We ran PBE on the (0001) surface of hcp K (P63/mmc) (3.9 Å film) (remark: doubtful) and found that its mean distance to the nearest neighbour is 4.675 Å and its shortest distance between two atoms is 4.675 Å.

When Al substituting for Si (site 2 of 2) in HfSiC2 (P3m1, No. 156) (1/8 substitution) is calculated with PBE, the calculated widest gap near the Fermi level is 1.025 eV and the calculated gap between filled and empty levels is 0.000 eV.